TlBiO3 [Pnma] by rev-vdW-DF2 → crystallographic density D<sub>x</sub> 10.19 g cm⁻³, energy relative to competing phases 36 meV/atom
η-carbide-type Ti<sub>4</sub>Ni<sub>2</sub>O by DFT (r2SCAN) → crystallographic density D<sub>x</sub> 6.01 g cm⁻³, energy relative to competing phases -67 meV/atom, E<sub>coh</sub> per atom 5.54 eV atom⁻¹, electronic density of states at the Fermi level N(E<sub>F</sub>) 0.62 per eV per atom
Ba2Ni5Ge4 [C2/m] by DFT (r2SCAN) → crystallographic density D<sub>x</sub> 6.78 g cm⁻³, energy relative to competing phases 2 meV/atom, E<sub>coh</sub> per atom 4.37 eV atom⁻¹, electronic density of states at the Fermi level N(E<sub>F</sub>) 0.60 per eV per atom
Ba2GeP2 [P21/c] by r²SCAN+rVV10 → crystallographic density D<sub>x</sub> 4.62 g cm⁻³, energy relative to competing phases -33 meV/atom, E<sub>coh</sub> per atom 4.19 eV atom⁻¹
double perovskite dicesium sodium yttrium hexachloride by r²SCAN+rVV10 → crystallographic density D<sub>x</sub> 3.27 g cm⁻³, energy relative to competing phases -30 meV/atom, E<sub>coh</sub> per atom 4.02 eV atom⁻¹
Ti4TlAlC2 [P-6m2] by DFT (r2SCAN) → crystallographic density D<sub>x</sub> 6.37 g cm⁻³, energy relative to competing phases 7 meV/atom, E<sub>coh</sub> per atom 5.69 eV atom⁻¹, electronic density of states at the Fermi level N(E<sub>F</sub>) 0.28 per eV per atom
dimolybdenum pentoxide [I-4] by r²SCAN+U → crystallographic density D<sub>x</sub> 4.78 g cm⁻³
Mg<sub>2</sub>TeI<sub>2</sub> [R-3m] by r²SCAN+rVV10 → crystallographic density D<sub>x</sub> 4.61 g cm⁻³, energy relative to competing phases 19 meV/atom, E<sub>coh</sub> per atom 2.92 eV atom⁻¹
Hf<sub>3</sub>Ag<sub>4</sub>Ga<sub>4</sub> [Immm] by DFT (r2SCAN) → crystallographic density D<sub>x</sub> 10.57 g cm⁻³, energy relative to competing phases 186 meV/atom, E<sub>coh</sub> per atom 4.01 eV atom⁻¹, electronic density of states at the Fermi level N(E<sub>F</sub>) 0.31 per eV per atom
ScInS2 [P63/mmc] by DFT (r2SCAN) → crystallographic density D<sub>x</sub> 4.13 g cm⁻³, energy relative to competing phases 42 meV/atom, E<sub>coh</sub> per atom 4.59 eV atom⁻¹
hafnium diantimonide [Pnnm] by DFT (r2SCAN) → crystallographic density D<sub>x</sub> 9.61 g cm⁻³, energy relative to competing phases -5 meV/atom, E<sub>coh</sub> per atom 4.29 eV atom⁻¹, electronic density of states at the Fermi level N(E<sub>F</sub>) 0.16 per eV per atom
LaCo<sub>4</sub>Ni [P-6m2] by DFT (r2SCAN) → crystallographic density D<sub>x</sub> 8.27 g cm⁻³, energy relative to competing phases 107 meV/atom, E<sub>coh</sub> per atom 4.56 eV atom⁻¹, electronic density of states at the Fermi level N(E<sub>F</sub>) 0.70 per eV per atom